First-principles data

monoclinic As2Se3 (space group P21/c), Ba on As's site, on the 4e site with 3 Se neighbours at a mean 2.42 Å | DD-RSH-CAM (remark: this method missed its lab check) | (−/+) charge transition level above the VBM 1.02 eV | (−/+) charge transition level below the CBM 1.13 eV
wurtzite-structure AlN containing 16.7 at.% beryllium and 16.7 at.% zirconium relative to total cations, 0 GPa, one Al32Be8Zr8N48 quasirandom supercell, spatially uniform +P to −P switching through P6_3/mmc | HSE06 on r2SCAN+rVV10 geometries (remark: not checked against measurements) | ΔE_sw (switching barrier) 163.7 meV per formula unit
ordered Hf0.5Zr0.5O2 (space group Pc, no. 7), N_O defect, at an O site coordinated by 1 Hf and 2 Zr (mean distance 2.11 Å), magnetic moment 0 μB in charge state +3 and 1 μB in charge state +2, metastable configuration in charge state +2 | r2SCAN meta-GGA (remark: it has rearranged away from the named sites) | mass-weighted lattice relaxation ΔQ between the +3 and +2 charge states 5.24 amu^½ Å | largest atomic displacement between the +3 and +2 charge states 0.68 Å
MoP (space group P-6m2), B trapped at a vacancy of Mo, B next to 3 P and 3 Mo | PBEsol on rescaled r2SCAN geometries (remark: not checked against measurements) | E_b of interstitial B to the vacancy (no ZPE, E_b > 0 for attraction) 0.75 eV | vacancy trap binding energy for the boron interstitial (attraction positive, r2SCAN ZPVE included) 0.75 eV
gallium arsenide GaAs, V_As–Te_As complex, charge +2, atom: Te with 4 Ga at 2.66 to 2.94 Å, part of the defect | PBEsol ΔSCF on r2SCAN geometries (remark: such values missed their lab check, which had only other elements; one k-point can split like atoms by about 0.3 eV) | ΔE_B(Te 3d) relative to Te_As (q = +1) 0.04 eV
a shorted capacitor of tetragonal (P4mm) PbZr0.5Ti0.5O3 (001) between Co-ended CoAl(001) electrodes, 16 cation planes thick, ending in (Zr,Ti)O2 below and PbO above, ordered alloy, CsCl-type CoAl strained to fit the film, abrupt single-domain model, at the top electrode | PBEsol on r2SCAN+rVV10 geometries (remark: the same calculation in r2SCAN+rVV10 missed its lab check; sensitive to spin; a band edge is near the Fermi level in r2SCAN+rVV10, so carriers may spill into the film; includes any change in the interface's bonding) | change in electron Schottky barrier height on polarization reversal (P away from minus toward the electrode) 0.98 eV
amorphous oxide with a metal composition of In:Ga:Zn = 3:2:1, H atom (of a hydroxyl; nearest O at 0.994 and 1.68 Å; its O has Ga at 2.02 Å (which has 5 O), In at 2.17 Å (6 O), In at 2.21 Å (6 O)) at interstitial H (charge +1; as a hydroxyl; nearest metals Ga at 2.4 Å, Ga at 2.6 Å, Ga at 2.6 Å, In at 2.6 Å and In at 2.9 Å) | HSE06 on r2SCAN geometries (remark: such values missed their lab check, which had only other elements; a learned potential made the glass) | ²H C_Q 0.202 MHz | asymmetry parameter η of the electric field gradient tensor 0.06
single interstitial Ga atom in a-Ti37Al27C36, relaxation started from the biggest holes in the network, averaged over sites | r2SCAN meta-GGA (remark: this method missed its lab check; a learned potential made the glass; an estimate, as the glass settled further at some sites; some hops don't start from their lowest state; single hops understate the barrier to diffusion) | solution energy at the saddle point of the lowest-barrier hop, relative to bulk Ga 1.44 eV
the gas-phase reaction Mo(MeCp)(CO)(NO) + Si(OH)3(Si(OH)3) → Mo(Si(OH)3)2(MeCp)(CO)(NO), second reactant: a molecular model of an oxygen vacancy, which is an Si-Si bond; surface modeled: silica | ωB97X-D3(BJ) | charge on the molybdenum centre in the product by Hirshfeld partitioning 0.31 e
Si2N2O (space group Cmc21), B on Si's site next to P on Si's site, charge +1, spin 1/2, about C1 symmetry, nucleus: N with 3 Si at 1.70 to 1.75 Å, 2.74 Å from the atom with the most spin | PBEsol on HSE06 geometries (remark: not fully relaxed) | isotropic hyperfine parameter A_iso of ¹⁴N 3.58 MHz | ¹⁴N anisotropic hyperfine constant b (A∥ = a + 2b) 2.93 MHz | ¹⁴N NQCC -1.75 MHz | spin-up minus spin-down electron count in the atom's Voronoi cell 0.057 electrons
OH on Ir(211) in the presence of preadsorbed EtCp (1.6 ligands/nm²), A = 1.82 nm² | optB88-vdW//rev-vdW-DF2 (remark: the same calculation in rev-vdW-DF2 missed its lab check on clean surfaces; the clean surface's cell may differ in width) | shift in adsorption energy vs. the clean surface (positive if weaker) 0.07 eV
zinc-blende GeSi (space group F-43m), Fe on Si's site, ordered model, charge -2, 4 unpaired electrons, no free-carrier scattering | PBEsol (partly with r2SCAN force constants) + T-matrix and Boltzmann transport (remark: the same calculation in r2SCAN missed its lab check on dopants that give free carriers; leaves out scattering by the defect's spin or reorientation; the real, disordered material conducts heat much less well; sensitive to a small gap between the defect's levels) | number density of defects degrading the 300 K lattice thermal conductivity by 10% 1.5e+18 cm⁻³ | number density of defects degrading the 300 K lattice thermal conductivity by 50% 3.8e+19 cm⁻³
gaseous Cu(Me-amd)2⁺, triplet, cation of: bis(N,N'-dimethylacetamidinato)copper | r2SCAN-D4//ωB97X-D3(BJ) (remark: the singlet is spin-contaminated, so the true gap is probably about twice this; a ground state's spin is unsure) | singlet–triplet electronic energy gap (E_S − E_T) -0.04 eV
α-cristobalite SiO2(101) surface with a single-silanol density of 4.9 nm⁻², reaction O-WF5* + BH3 → O-WHF4* + BH2F (ligand swap with a co-reactant; following O-H* + WF6 → O-WF5* + HF; the grafted W is bonded to one O of the surface), surface supercell of 1.63 nm² | transition-state theory on HSE06-D3(BJ)//r2SCAN+rVV10 (remark: not checked against measurements; a higher saddle may lie on the way; a lower path may exist; the products lie above the transition state) | log10 k (s⁻¹) for barrier crossing from the adsorbed state, 400 °C 5.4
hafnium oxide HfO2 (space group Pca2_1, no. 29), Si_Hf–C_O complex, charge -2, at a 4-fold site of O, C1 symmetry, local vibrational mode: the 2nd highest of 2 | PBEsol at r2SCAN's lattice (remark: its lab check passed, but had no case like this; may lie within the host's longitudinal optical band) | vibrational frequency in the harmonic approximation 776 1/cm
Ru substituting for Al at the coincidence interface of NiAl(110) with Ru(0001), lowest-energy site, 1 solute per 0.93 nm², 8:15 coincidence of surface cells, 30° rotation, Ru strained -0.2% and -2.2% | r2SCAN meta-GGA (remark: an idealized interface, with no sites tried inside the Ru) | d_min(Ru-Ni) at the Ru solute 2.56 Å | d_min(Ru-Al) at the Ru solute 2.58 Å | QTAIM charge of the Ru solute -1.09 e | Voronoi atomic volume of segregated Ru 12.4 Å^3